ordered Sn0.5Ge0.5 (Imm2) was studied in r2SCAN meta-GGA, where its density of electronic states g(E) within roughly 0.4 eV on either side of the Fermi level equals 0.072 states/eV per atom. Within GGA-PBEsol, a neutral H interstitial in Pd (Fm-3m) (27-atom cell) (remark: doubtful: the average over energy may be far from the value at the Fermi level itself, and can even change the other way) is found to have a density of electronic states g(E) within roughly 0.4 eV on either side of the Fermi level of 1.480 states/eV per atom.